Calculations on ZrSr₂F₈ (I-42m, no. 121) with DFT-r2SCAN yield a formation energy from the elements of -4.1 eV per atom.
With r²SCAN+U, we obtain for CaFe₂O₁₀As₂ (C2/m, no. 12) a formation energy from the elements of -1.6 eV per atom.
With r²SCAN+rVV10, we obtain for Tl4PuS4 (C2/m) a formation energy from the elements of -0.9 eV per atom.
With DFT-r2SCAN, we obtain for delta-Pu (Fm-3m, no. 225) a formation energy from the elements of 0.0 eV per atom.
Calculations on U₂CuLi₃S₆ (P-1, no. 2) with DFT-r2SCAN yield a formation energy from the elements of -1.5 eV per atom.
Calculations on CuAgBa₄O₆ (Cmcm, no. 63) with DFT-r2SCAN yield a formation energy from the elements of -2.1 eV per atom.
With r²SCAN+rVV10, we obtain for AuBaLiS₂ (P2/c, no. 13) a formation energy from the elements of -1.4 eV per atom.
With r²SCAN+rVV10, we obtain for RbCuPu2Se4 (Cmcm) a formation energy from the elements of -1.6 eV per atom.